DFT results

## Li₃TaO₄ (P4/mmm)
r²SCAN results
magnetic moment per atom: 0.00 μ_B/atom

## Tl₂Bi₂SnSe₆ (P-31m)
r²SCAN results
magnetic moment per atom: 0.00 μ_B/atom

## CaLa2PtO6 (P21/c)
r2SCAN+rVV10 results
magnetic moment per atom: 0.00 μ_B/atom

## CrAsS (Pmn2₁)
GGA-PBE results
magnetic moment per atom: 0.00 μ_B/atom

## Y3Mn3ZnGa2 (P-62m)
r²SCAN results
magnetic moment per atom: 0.00 μ_B/atom

## NiAsP (Cc)
r²SCAN results
magnetic moment per atom: 0.00 μ_B/atom

## BaPd₂P₂ (P4/mmm)
r2SCAN+rVV10 results
magnetic moment per atom: 0.00 μ_B/atom

## Li₂CoAlS₄ (P2/c)
r²SCAN results
magnetic moment per atom: 0.00 μ_B/atom

## Sr₂HfGeO₆ (P6₃/mmc)
r2SCAN+rVV10 results
magnetic moment per atom: 0.00 μ_B/atom

## C2NS5Cl (P1)
r2SCAN+D4 results
magnetic moment per atom: 0.00 μ_B/atom

## RbCa₂H₅ (I4/mcm)
r²SCAN results
magnetic moment per atom: 0.00 μ_B/atom

## CoFe₂S₆ (P-1)
r2SCAN+rVV10 results
magnetic moment per atom: 0.11 μ_B/atom